DFT results

We ran r2SCAN on O at the N position (site 4 of 4) in ordered Ta0.875Nb0.125N [#5] (1 in every 24 substituted) and found that its length of lattice vector a is 6.478 Å, its lattice constant b is 5.091 Å, its unit-cell parameter c is 10.53 Å, its average of the 6 shortest interatomic distances from the doping site is 2.252 Å and its ΔV/V (per-atom volumes) is 0.068 %.

When Mo at the Al position in Al2MgO4 spinel (1 in every 16 substituted) is calculated with PBEsol (remark: doubtful: two programs disagree under PBEsol), the largest local spin magnetic moment μ_spin is 1.827 μB.